Calculated properties

r²SCAN predicts that Mn3GeC [Pm-3m] has a shear modulus of 62 GPa and a tensile modulus of 154 GPa.
r2SCAN+rVV10 gives K3LiP2O7 [C2221] a shear modulus of 27 GPa and a tensile modulus of 67 GPa.